DFT results

* CsCl-type LaIn in Pm-3m: LDA DOS within ~0.2 eV of E_F 0.635 states/eV per atom, ⟨v_F⟩ 3.154 10⁵ m/s, polycrystalline shear modulus in the Voigt-Reuss-Hill approximation 21.38 GPa, E_VRH 57.22 GPa, C11 69.11 GPa, C12 53.96 GPa
* AuIn2 in Fm-3m: revTPSS DOS within ~0.2 eV of E_F 0.335 states/eV per atom, ⟨v_F⟩ 11.96 10⁵ m/s
* Ti3Ni2 in P-3m1, with the lattice vectors of Al3Ni2: PBE DOS within ~0.2 eV of E_F 1.337 states/eV per atom, spin polarization near the Fermi level 6.46 %, max. atomic spin moment m_s 0.514 μB
* WTiN in R3m: WC DOS within ~0.2 eV of E_F 0.553 states/eV per atom, ⟨v_F⟩ 4.052 10⁵ m/s
* antiperovskite Ca3NGe: LDA DOS within ~0.2 eV of E_F 0.755 states/eV per atom
* PbGe in F-43m, with the lattice vectors of SnGe: LDA DOS within ~0.2 eV of E_F 0.085 states/eV per atom
* WRuSi in F-43m: r²SCAN (remark: doubtful) DOS within ~0.2 eV of E_F 0.055 states/eV per atom
* Hf2ZrTiN4 in I-4m2: PBEsol DOS within ~0.2 eV of E_F 0.349 states/eV per atom, polycrystalline shear modulus in the Voigt-Reuss-Hill approximation 170.4 GPa, E_VRH 424.6 GPa, C11 609.4 GPa, C12 114.8 GPa, C13 114.1 GPa